Simulation summary

With r2SCAN+rVV10//rev-vdW-DF2, we obtain for bond scission in adsorbed AlH(N(CH₃)₂) giving the adsorbates Al(N(CH₃)₂) and H on Al₃Sc(111) with mixed Al/Sc termination (remark: the same calculation in rev-vdW-DF2 missed its lab check) an ETS − EIS, with the adsorbed reactant as initial state of 0.50 eV.